First-principles data

compound; symmetry; case; functional; theoretical band-gap energy [eV]
hexagonal ordered Sc2In0.5Al0.5; P-6m2; (11-20)-oriented surface, 9.8 Å slab; DFT (LDA); 0.0